Simulation summary

Calculations on HgPb2ZnTe4 (C2/m) with r2SCAN yield an average distance from the Pb site to its 6 nearest neighbors of 3.248 angstrom.
Calculations on PbSbTe3 (P21/m) with r2SCAN+rVV10 yield an average distance from the Pb site to its 6 nearest neighbors of 3.179 angstrom.
With HSE06, we obtain for Pb$_6$Se$_3$TeS$_2$ (#12) an average distance from the Pb site to its 6 nearest neighbors of 3.085 angstrom.
Calculations on Sr$_2$TiPbO$_6$ (#12) with HSE06 yield an average distance from the Pb site to its 6 nearest neighbors of 2.140 angstrom.
Calculations on PbSiO4 (P2/c) with r2SCAN yield an average distance from the Pb site to its 6 nearest neighbors of 2.192 angstrom.